## free pair of neutral phosphorus and platinum atoms, lowest electronic state found, classical scattering, repulsive part of the potential, P projectile on a stationary Pt target, lab-frame energy
scalar-relativistic r²SCAN results
remark: not checked against measurements
Sn at 116 eV: 108 eV Å²
Sn at 348 eV: 207 eV Å²
Sn at 1159 eV: 370 eV Å²
Sn at 3476 eV: 566 eV Å²

## an isolated pair of neutral As and Br atoms, lowest electronic state found, classical scattering by the repulsive part of the potential, As striking Br at rest, by laboratory energy
scalar-relativistic r²SCAN results
remark: not checked against measurements
Sn at 194 eV: 409 eV Å²
Sn at 581 eV: 747 eV Å²
Sn at 1938 eV: 1370 eV Å²
Sn at 5813 eV: 2140 eV Å²

## an isolated pair of neutral O and Ru atoms, lowest electronic state found, classical scattering by the repulsive part of the potential, Ru striking O at rest, by laboratory energy
scalar-relativistic r²SCAN results
remark: not checked against measurements
Sn at 732 eV: 422 eV Å²
Sn at 2195 eV: 800 eV Å²
Sn at 7317 eV: 1400 eV Å²
Sn at 21952 eV: 1910 eV Å²

## free pair of neutral oxygen and cesium atoms, lowest electronic state found, classical scattering, repulsive part of the potential, O projectile on a stationary Cs target, lab-frame energy
scalar-relativistic r²SCAN results
remark: not checked against measurements
Sn at 112 eV: 68.0 eV Å²
Sn at 336 eV: 125 eV Å²
Sn at 1120 eV: 201 eV Å²
Sn at 3361 eV: 276 eV Å²